Calculated properties

Compound & Space group & Theory & CIELAB lightness L* & CIELAB a* & CIELAB b* (+ yellow, − blue) & Metric chroma C*_ab \\
\hline
SnCu₆Ge & Pmm2 & r²SCAN & 79 & -3 & -4 & 5 \\
BaAu2Zn2In & P-3m1 & r²SCAN & 84 & 1 & -4 & 4 \\
FeOs2Be3 & P63/mmc & r²SCAN & 82 & 1 & 4 & 4 \\
MgAgGa3 & P21/m & r²SCAN & 89 & 0.00 & -2 & 2 \\
Sc2Rh3Si & R-3m & r²SCAN & 82 & -2 & 3 & 4 \\
AuAg₂ & I4/mmm & r²SCAN & 97 & -9 & 26 & 27 \\
Rh₉La₂Sr & R3̄m & r²SCAN & 83 & 1 & 5 & 5 \\
Ho2Al3Ge4 & Cmce & r²SCAN & 83 & 0.00 & 1 & 1 \\